Calculations on H2O* dissociation to OH* + H* on N(CH3)2/Mo(110) with 4.5 N(CH3)2 species/nm² (slab area 1.12 × 10⁻¹⁴ cm² per cell) with harmonic transition-state theory on RPBE//rev-vdW-DF2 (remark: the layer rearranges into a higher form than its reference, and a lower one may exist) yield a log10 of the backward rate constant in s⁻¹ (300 °C, per site at unit coverages) of -0.2. With harmonic transition-state theory on RPBE//rev-vdW-DF2, we obtain for dissociation of adsorbed SiH3Cl into SiH3* and Cl* on the Co/Si-terminated (100) surface of CoSi at a Cp precoverage of 1.9 nm⁻² (slab area 1.56 × 10⁻¹⁴ cm² per cell) (remark: the barrier may be too high, as the path starts above the reactants' lowest state) a log10 of the backward rate constant in s⁻¹ (300 °C, per site at unit coverages) of 6.8 and a log10 of the reaction probability per collision from the gas (300 °C, if the layer doesn't block it) of -3.1. Calculations on the H-elimination step cyclo[CH2CH2CH2CH2CH2]* → cyclo[CH2CH2CH2CH2CH]* + H* on an Rh(100) slab with harmonic transition-state theory on RPBE//rev-vdW-DF2 yield a log10 of the backward rate constant in s⁻¹ (300 °C, per site at unit coverages) of 8.9 and a log10 of the reaction probability per collision from the gas (300 °C) of -11.1. With harmonic transition-state theory on rev-vdW-DF2, we obtain for the release of chd from adsorbed Ru(chd)(CO)2 to give adsorbed Ru(CO)2, with the chd staying adsorbed, on Ru(0001) (chd: 1,3-cyclohexadiene) (remark: this method missed its lab check on barriers; a ligand is bound by another atom than usual; DFT didn't follow the whole path; the saddle is mainly another motion than the bond's breaking) a log10 of the backward rate constant in s⁻¹ (300 °C, per site at unit coverages) of 0.7. Calculations on the reaction AlH(CH3)2* + CuI* → AlH(CH3)2I* + Cu* on Al/Cu-terminated θ-CuAl2(101) with harmonic transition-state theory on optB88-vdW//rev-vdW-DF2 (remark: the same calculation in rev-vdW-DF2 missed its lab check on barriers; a bond is so stretched that an adsorbate may be little more than its pieces) yield a log10 of the backward rate constant in s⁻¹ (300 °C, per site at unit coverages) of 7.7. With harmonic transition-state theory on rev-vdW-DF2, we obtain for the reaction Al(dmap)I2* → Al(dmap)I* + I* on Al/Ni-terminated NiAl(110) (dmap: 1-dimethylamino-2-propoxide) (remark: this method missed its lab check on barriers; the barrier may be too low, as DFT didn't follow the whole path) a log10 of the backward rate constant in s⁻¹ (300 °C, per site at unit coverages) of 6.3. With harmonic transition-state theory on r²SCAN+rVV10//rev-vdW-DF2, we obtain for SiCl2* dissociation to SiCl* + Cl* over Si-precovered, Si-terminated Mo3Si(110) (14.8 adatoms/nm²) (slab area 1.35 × 10⁻¹⁴ cm² per cell) (remark: the same calculation in rev-vdW-DF2 missed its lab check on clean surfaces' barriers; the surface itself rearranges; the layer rearranges into a higher form than its reference, and a lower one may exist; the layer has a lower arrangement that the search missed) a log10 of the backward rate constant in s⁻¹ (300 °C, per site at unit coverages) of 8.6. Calculations on Si3H8(ads) → SiH3SiH2(ads) + SiH3(ads) on C54-TiSi2(131), Si/Ti-terminated, Miller indices referred to axes a < b < c with harmonic transition-state theory on RPBE//rev-vdW-DF2 (remark: an adsorbate has partly split; it probably has a faster way to split; only an estimate, as no saddle converged) yield a log10 of the backward rate constant in s⁻¹ (300 °C, per site at unit coverages) of -0.7.